Computed values

RPBE gives Ir diffusion in bulk fcc Rh (remark: the same calculation in r2SCAN missed its lab check) an Arrhenius activation energy for diffusion, including any point-defect formation term of 3.78 eV.
RPBE predicts that interfacial diffusion of Co at the Ru(0001)/TiN(111) coincidence interface with N-terminated TiN (16:13 coincidence cell, rotation angle 13.9°, TiN strained by 0.3% and 0.3%) (remark: the same calculation in r2SCAN missed its lab check; an idealized interface) has an activation energy Q for diffusion parallel to [2-1-10], incl. any defect formation of 2.56 eV, an activation energy Q for diffusion parallel to [01-10], incl. any defect formation of 2.56 eV, a minimum activation energy over directions, referenced to bulk diffusion of -2.02 eV and an activation enthalpy of s·δ·Dgb relative to volume diffusion, lowest-energy direction of -2.34 eV.
DFT-r2SCAN gives Ge diffusion in bulk hcp Ru (remark: this method missed its lab check) an Arrhenius activation energy for diffusion, including any point-defect formation term of 4.45 eV.
DFT-PBEsol predicts that Al diffusion along the coincidence interface of Mo(110) with β-Si3N4(0001) (15:2 coincidence cell, rotation angle 19.5°, Si3N4 strained by 3.6% and 1.5%) (remark: the same calculation in r2SCAN missed its lab check; an idealized interface) has an activation energy Q for diffusion parallel to [-111], incl. any defect formation of 3.82 eV, an activation energy Q for diffusion parallel to [1-12], incl. any defect formation of 3.64 eV, a minimum activation energy over directions, referenced to bulk diffusion of -0.63 eV and an activation enthalpy of s·δ·Dgb relative to volume diffusion, lowest-energy direction of -0.91 eV.
DFT-r2SCAN gives Ti diffusion in bulk Ir (remark: this method missed its lab check) an Arrhenius activation energy for diffusion, including any point-defect formation term of 4.43 eV.
RPBE predicts that N diffusion along the Σ11 symmetric tilt grain boundary of fcc Cu with boundary plane (113) and tilt axis [1-10] (remark: the same calculation in r2SCAN missed its lab check) has an activation energy Q for diffusion parallel to [1-10], incl. any defect formation of 0.83 eV, an activation energy Q for diffusion parallel to [33-2], incl. any defect formation of 1.01 eV, a minimum activation energy over directions, referenced to bulk diffusion of -0.03 eV and an activation enthalpy of s·δ·Dgb relative to volume diffusion, lowest-energy direction of -0.47 eV.
DFT-r2SCAN gives S interface diffusion at the Rh(111) ∥ TaN(0001) CSL interface (WC-type TaN, N termination) (16:13 coincidence cell, rotation angle 13.9°, TaN strained by 1.5% and 1.5%) (remark: this method missed its lab check; an idealized interface) an activation energy Q for diffusion parallel to [-101], incl. any defect formation of 1.55 eV, an activation energy Q for diffusion parallel to [1-21], incl. any defect formation of 1.55 eV, a minimum activation energy over directions, referenced to bulk diffusion of -0.62 eV and an activation enthalpy of s·δ·Dgb relative to volume diffusion, lowest-energy direction of -1.92 eV.
DFT-r2SCAN gives diffusion of Pt along the coincidence interface between Cu(111) and N-terminated TiN(111) (4:3 coincidence cell, rotation angle 30°, TiN strained by -2.4% and -2.4%) (remark: this method missed its lab check; an idealized interface) an activation energy Q for diffusion parallel to [-101], incl. any defect formation of 1.74 eV, an activation energy Q for diffusion parallel to [1-21], incl. any defect formation of 1.74 eV, a minimum activation energy over directions, referenced to bulk diffusion of -0.57 eV and an activation enthalpy of s·δ·Dgb relative to volume diffusion, lowest-energy direction of -0.55 eV.
RPBE gives N diffusing through the bulk of bcc W (remark: the same calculation in r2SCAN missed its lab check) an Arrhenius activation energy for diffusion, including any point-defect formation term of 0.68 eV.
DFT-PBEsol predicts that N diffusion along the coincidence interface of Ru(0001) with N-terminated WC-type TaN(0001) (matched at 16:13 surface cells, rotated by 13.9°, TaN strained by 2.2% and 2.2%) (remark: the same calculation in r2SCAN missed its lab check; an idealized interface; some host atoms leave their sites in the lowest form) has an activation energy Q for diffusion parallel to [2-1-10], incl. any defect formation of 1.39 eV, an activation energy Q for diffusion parallel to [01-10], incl. any defect formation of 1.39 eV, a minimum activation energy over directions, referenced to bulk diffusion of 0.32 eV and an activation enthalpy of s·δ·Dgb relative to volume diffusion, lowest-energy direction of -0.26 eV.
DFT-r2SCAN predicts that S diffusion along the Σ11 symmetric tilt grain boundary of fcc Au with boundary plane (113) and tilt axis [1-10] (remark: this method missed its lab check) has an activation energy Q for diffusion parallel to [1-10], incl. any defect formation of 0.60 eV, an activation energy Q for diffusion parallel to [33-2], incl. any defect formation of 0.69 eV, a minimum activation energy over directions, referenced to bulk diffusion of 0.02 eV and an activation enthalpy of s·δ·Dgb relative to volume diffusion, lowest-energy direction of -0.28 eV.
DFT-r2SCAN gives O diffusion along the coincidence interface of Rh(111) with N-terminated wurtzite AlN(000-1) (4:3 coincidence cell, rotation angle 30°, AlN strained by -0.1% and -0.1%) (remark: this method missed its lab check; an idealized interface; metastable, as the host can rebuild around the defect) an activation energy Q for diffusion parallel to [-101], incl. any defect formation of 1.73 eV, an activation energy Q for diffusion parallel to [1-21], incl. any defect formation of 1.73 eV, a minimum activation energy over directions, referenced to bulk diffusion of 0.21 eV and an activation enthalpy of s·δ·Dgb relative to volume diffusion, lowest-energy direction of -1.11 eV.